First-principles data

[HSE06 hybrid DFT] LiSr2Fe2N3 in C2/c: optical permittivity ε_opt = 6.71, real part of the refractive index = 2.59, optical birefringence = 0.464, below-gap reflectance = 0.196, electronic polarizability α_e = 19.1 Å³ per formula unit
[r²SCAN and r²SCAN+rVV10] AuInSnSe3 in Cmcm: optical permittivity ε_opt = 13.9, real part of the refractive index = 3.73, optical birefringence = 0.296, below-gap reflectance = 0.333, electronic polarizability α_e = 29.1 Å³ per formula unit, largest ω_LO among the polar modes = 231 cm⁻¹
[r2SCAN meta-GGA] NaErP2S6 in P-1: optical permittivity ε_opt = 4.94, ionic permittivity = 4.90, real part of the refractive index = 2.22, optical birefringence = 0.212, below-gap reflectance = 0.144, electronic polarizability α_e = 30.3 Å³ per formula unit
[HSE06 hybrid DFT] TaNbO5 in Cc: optical permittivity ε_opt = 4.71, real part of the refractive index = 2.17, optical birefringence = 0.243, below-gap reflectance = 0.136, electronic polarizability α_e = 12.0 Å³ per formula unit